Q: What does r2SCAN meta-GGA give for ZrAgCsS3 (P21/m)?
A: The volume is 26.4 Å³/atom.

Q: What does r2SCAN meta-GGA give for CuZr (P4/nmm)?
A: The shear modulus is 49 GPa and the Young's modulus is 130 GPa.
In the lab, CuZr (amorphous) shows a shear modulus of 28.7 GPa (ultrasonic velocity) and a Young's modulus of 85.3 GPa (293 K).

Task: estimate the r2SCAN meta-GGA result for AlLiC (P42/mmc) (NM calculation).
Answer: density 2.61 g/cm³ and cohesive energy 4.28 eV/atom

Q: What does r2SCAN meta-GGA give for ScAlSe3 (C2/m)?
A: The binding energy of a hydrogen-like donor is 75.8 meV, the orbital radius of a hydrogen-like donor is 6.4 Å and the static permittivity that screens a point charge is 14.2.

Task: estimate the HSE06+D3 result for TlIn3O8H5F (Pmn21).
Answer: volume 10.4 Å³/atom

Q: What does HSE06 hybrid DFT give for Mg3MoN4 (I-43m)?
A: The net magnetic moment is 0.00 μB/atom.

Task: estimate the r2SCAN meta-GGA result for Ta2HfC3 (P-3m1).
Answer: net magnetic moment 0.00 μB/atom

Task: estimate the r2SCAN+U result for Mo3Zn2O8 (P63mc).
Answer: bulk modulus 191 GPa

Q: What does r2SCAN+rVV10 give for Be3Zn2MgTe6 (I-42d)?
A: The formation energy is -0.56 eV/atom.

Task: estimate the r2SCAN meta-GGA result for the (1 1 -2) face of CrVTi4C6 (P2/m) (slab: large).
Answer: adsorption energy of H by r2SCAN -0.37 eV, adsorption energy of S by r2SCAN -0.99 eV and adsorption energy of H less that of S by r2SCAN 0.62 eV

Task: estimate the r2SCAN+rVV10 result for the (1 0 -1) face of Al2In2PtPd7 (Pm).
Answer: surface energy 1.81 J/m2

Q: What does r2SCAN meta-GGA give for Hf3Si4AsTe (Amm2)?
A: The net magnetic moment is 0.00 μB/atom.